Crystal; Space group; System; Theory; Remark; Result
gallium phosphide; F-43m, #216; under uniaxial tension along [111], all other stress components relaxed; r2SCAN; -; minimum eigenvalue of the acoustic tensor at 15% tensile strain 6.8 GPa
wurtzite AlN with Sc on 8.33% of the cation sites; -; (0001) film at +2% biaxial strain, one quasi-random Al44Sc4N48 cell; PBEsol; not checked against measurements; "unit-cell parameter a 3.213 angstrom; c-axis lattice parameter 4.910 angstrom"
gas-phase bond fission of SnOBr yielding SnBr + O; -; -; ωB97M-V//ωB97X-D3(BJ); not checked against measurements; BDE at 0 K 3.35 eV
rutile TiO2 with 2 Ca_Ti and 2 V_O per 8-f.u. cell; -; lowest arrangement found, stress-free, space group Amm2; PBEsol; "not checked against measurements; the rutile cell is probably only metastable; the rutile cell is partly reconstructed; its symmetry isn't settled"; "frequency of the lowest optical mode at Γ in the 22-atom cell without LO-TO splitting 19 1/cm; highest Γ-point optical phonon frequency (22-atom cell, without LO-TO splitting) 853 1/cm"
reaction RhH(PF3)4* → RhH(PF3)3* + PF3* on Si-terminated MnP-type RhSi(011) (axes b < a < c) precovered with 5.1 I per nm²; -; simulation cell of 1.58 nm² in the surface plane; optB88-vdW//rev-vdW-DF2; "the same calculation in rev-vdW-DF2 missed its lab check on clean surfaces' barriers; the layer rearranges into a higher form than its reference, and a lower one may exist; the search may have missed a lower arrangement of the layer"; "forward barrier Ea,fwd, referenced to the adsorbed reactant 0.91 eV; energy of the activated complex relative to the reactant in the gas phase 0.27 eV"
gas-phase reaction SiCl3(CH2CH2CH3) + SiF(OH)(OSiH3)2 → SiCl2(CH2CH2CH3)(OSiF(OSiH3)2) + HCl; -; "second reactant: a molecular model of a silanol beside a fluoride; surface modeled: silica"; ωB97M-V//ωB97X-D3(BJ); not checked against measurements; "enthalpy of reaction at 298 K -42.6 kJ mol⁻¹; ΔrG(100 °C, 1 bar) -16.6 kJ mol⁻¹; ΔrG(200 °C, 1 bar) -9.5 kJ mol⁻¹; ΔrG(300 °C, 1 bar) -2.4 kJ mol⁻¹; ΔrG(400 °C, 1 bar) 4.7 kJ mol⁻¹"
iridium; Fm-3m, #225; substitutional Cu dopant; optB86b-vdW on r²SCAN geometries; not checked against measurements; E_sol(Cu) vs. bulk Cu 0.44 eV
wz-AlN with In on 8.33% of all cation sites, ordered into alternate cation layers along c; -; σ = 0, Al44In4N48 supercell; HSE06; -; open-circuit longitudinal sound velocity along the c axis 10.32 km/s
α-cristobalite SiO2(101) with 4.9 Q³ silanols/nm²; -; "C atom (in C7H10HfN; bonded to H, 2 C and Hf; one of 5 alike) of the adsorbed product of the step O-Hf(C5H5)(NMe2)2* → O-Hf(C5H5)(NMeCH2)* + HNMe2 (earlier: HfCp(NMe2)3 binds at O-H and loses NMe2 as HNMe2), θ = 0.61 nm⁻²"; r²SCAN+rVV10; the product may have lower forms; "bond length d(C-H) 1.08 angstrom; length of the shortest carbon–carbon bond 1.41 angstrom; upper end of the C–C bond-length range 1.42 angstrom; bond length d(C-Hf) 2.51 angstrom; vertical distance above the highest heavy atom of the adsorbate-free surface 3.3 angstrom"
the aqueous cleavage of the Si-N bond of SiH2(NH2)-NHSiH3 (a cluster model of hydrogen-rich nitride or polysilazane) by OH⁻; -; 3 further explicit waters, etchant at 1 mol/L, associative path; DLPNO-CCSD(T)/CBS//B3LYP-D4 plus ωB97M-V/SMD solvation; this method missed its lab check; "relative Gibbs energy of the pre-reactive complex (25 °C, separated reactants as zero) 34.9 kJ mol⁻¹; Gibbs free energy of the first transition state (Si-O bond formation and H transfer) relative to the separated reactants at 25 °C 56.3 kJ mol⁻¹; free energy ΔG of the reaction intermediate referenced to infinitely separated reactants (adduct, 25 °C) 12.4 kJ mol⁻¹; Gibbs free energy of TS2 (Si–N bond cleavage with 2 H transfers) relative to the separated reactants at 25 °C 50.8 kJ mol⁻¹; ΔG of the product complex vs. separated reactants (25 °C) -28.2 kJ mol⁻¹"
hydroxylated monoclinic ZrO2(-111), with 4.5 bridging OH per nm²; -; "bis(ethylcyclopentadienyl)ruthenium adsorbed on a full inhibitor layer of 3-hexyne (bound by hexyne + H* → C6H11*; 3.0 per nm²), less one molecule per cell,, 1.33 nm² cell"; r²SCAN+rVV10; the reference layer relaxed to a lower form; "d(Ru_mol···H_inh), shortest 2.97 angstrom; z(Ru, precursor) − z(top heavy atom, undisturbed layer) 0.7 angstrom; adsorbate net charge from Bader analysis 0.03 e"
Mo(NH)Br4* dissociation to Mo(NH)Br3* and Br* on the Mo/N termination of β-Mo2N(001); -; -; harmonic transition-state theory on r²SCAN+rVV10//rev-vdW-DF2; the same calculation in rev-vdW-DF2 missed its lab check on barriers; "log10 kf(200 °C) in s⁻¹ 9.6; log10 kf(300 °C) in s⁻¹ 10.2; log10 kf(400 °C) in s⁻¹ 10.5"
aqueous reaction HOOCCOOH + Sn(OH)3(OGa(OH)2(H2O)) → Sn(OH)3(OC(O)(C(O)(OH))) + Ga(OH)3(H2O); -; 1 M in pure H2O, no dissociation, no explicit solvent waters; ωB97M-V/C-PCM//B3LYP-D4; checked against only a few measurements; Gibbs free energy of reaction at 25 °C 0.0 kJ mol⁻¹
wurtzite-structure GaN containing 16.7 at.% beryllium and 16.7 at.% tin relative to total cations; -; zero external stress, random alloy modelled by one Ga32Be8Sn8N48 SQS, no domain walls; PBEsol; not checked against measurements; "elastic stiffness coefficient c11 (Voigt notation) 318 GPa; elastic stiffness coefficient c12 (Voigt notation) 118 GPa; elastic stiffness coefficient c13 (Voigt notation) 91 GPa; elastic stiffness coefficient c33 (Voigt notation) 342 GPa; elastic stiffness coefficient c44 (Voigt notation) 85 GPa"
β-phase Si3N4(0001) with surface group densities of 6.0 nm⁻² (NH2) and 6.0 nm⁻² (NH); -; "reaction N-Hf(NEtMe)3* + NH3 → N-Hf(NH2)(NEtMe)2* + HNEtMe (co-reactant's ligand exchange; following N-H* + Hf(NEtMe)4 → N-Hf(NEtMe)3* + HNEtMe; the grafted Hf is bonded to one NH and one NH2 of the surface), 1.50 nm² slab cell"; r²SCAN+rVV10; -; formed Hf-N bond length in the final state (FS) 2.02 angstrom
free-standing HfO2 slab (parent phase: tetragonal P42/nmc, orientation: (001), cation layers: 12); -; indices in the a, b, c = 3.6, 3.6, 5.2 Å setting, adsorbate-free; r²SCAN+rVV10; not checked against measurements; "surface stress σs parallel to the 5.04 Å side of the cell (+ tensile, − compressive) 1.82 N/m; surface stress σs perpendicular to the 5.04 Å cell vector (negative if compressive) 1.82 N/m; surface shear stress magnitude along the 5.04 Å cell vector 5.84 N/m"
HfCp(NMe2)3 adsorbed on bare NiAl(110); -; adsorbed as the whole molecule, 1.08 per square nanometre; vdW-DF2; the same calculation in r2SCAN+rVV10 missed its lab check; adsorption energy, negative when adsorption is favourable -0.68 eV
Si0.5Ge0.5(100)-(2×1), with one H on each dimer atom; -; etch step (*Si)2(*SiH)Ge(OH) + H2O(g) → (*Si)(*SiH)Ge(OH)2 + *SiH (H2O breaking the Ge-Si back bond), at the Ge that starts bonded to O at 1.81, Si at 2.40, Si at 2.42 and Si at 2.46 Å, whose 2.42 Å bond breaks, 1.22 nm² cell; r²SCAN+rVV10; "not checked against measurements; one random arrangement of the alloy"; "adsorption energy E_ads before reaction (negative = exothermic) -0.50 eV; reaction energy from separated reactants to product 0.27 eV"
reaction MoH2(Cp)* → MoH2* + (Cp)* on Si-terminated Mo3Si(110); -; -; harmonic transition-state theory on r²SCAN+rVV10//rev-vdW-DF2; the same calculation in rev-vdW-DF2 missed its lab check on barriers; "log10 kf(200 °C) in s⁻¹ -13.9; log10 kf(300 °C) in s⁻¹ -9.2; log10 kf(400 °C) in s⁻¹ -5.9; log10 of the reverse rate constant in s⁻¹ at 300 °C, per site at unit coverages 6.2"
amorphous In-Ga-Zn oxide (In:Ga:Zn = 2:1:2); -; Zn atom (bonded to 4 O at 1.94 to 2.04 Å), defect-free, quenched sample 4; r²SCAN with semicore states; "such values missed their lab check; a learned potential made the glass"; ⁶⁷Zn quadrupole coupling constant (C_Q) -17.6 MHz
amorphous In-Zn-O with In:Zn = 1:1; -; "O atom (bonded to 3 In and 1 Zn; 3.29 Å from the defect) at interstitial H (charge -1; as a hydroxyl; nearest metals Zn at 2.4 Å, Zn at 2.6 Å, Zn at 2.7 Å, Zn at 2.7 Å and Zn at 2.9 Å)"; LAK on r²SCAN geometries; "such values missed their lab check; a learned potential made the glass; it may ionize in a larger cell; metals trap two of the electrons, and in HSE06 such forms are almost never as stable as charge +1; includes a lasting rearrangement of the glass"; NQCC C_Q for ¹⁷O 1.97 MHz
H3O⁺-assisted cleavage of the Si–O bond by HF in water for the Si(OH)2F-OSi(OH)3 cluster model of SiO2; -; explicit solvation by 3 extra waters, 1 molar etchant in preassociated form, associative channel; r²SCAN-D4/SMD//B3LYP-D4; this method missed its lab check; ΔG of the product complex vs. separated reactants (25 °C) 13.7 kJ mol⁻¹
Ta(NH2)F5 on N-terminated ε-TaN(10-11); -; -; rev-vdW-DF2; "this method missed its lab check; a bond is so stretched that an adsorbate may be little more than its pieces; some starts fell apart, so it may be short-lived"; E_form using solid Ta and HF, NH3 and H2 gases as references -9.40 eV
Si-terminated fluorite NiSi2(111) under a thin melt-quenched Si3N4 layer; -; 151 Å² surface cell, crystal cut with its topmost layer 0.78 Å above the adjacent (Ni) layer, covered by 51 atoms/nm², mean of 2 samples; LAK + Boltzmann transport; "the same calculation in r2SCAN missed its lab check on pure metals; a learned potential made the layer"; "drift-momentum loss fraction 1 − p on electron scattering (specular = 0) 0.747; excess resistivity × film thickness per surface, thick-film limit 23.41 μΩ cm nm"